Simulation summary

wurtzite AlN (P63mc), Ca on Al's site next to Y on Al's site, charge +1, spin 1, about Cs symmetry, nucleus: N with 3 Al at 1.90 to 1.95 Å and 1 Ca at 2.21 Å, with the most spin, mean of 2 alike by DD-PBE0 on HSE06 geometries => isotropic ¹⁴N hfcc 11.7 MHz, dipolar hyperfine coupling T of ¹⁴N (A∥ = A_iso + 2T) 17.8 MHz, quadrupolar coupling constant CQ for nitrogen-14 5.11 MHz, net unpaired spin inside the atomic Voronoi polyhedron 0.751 electrons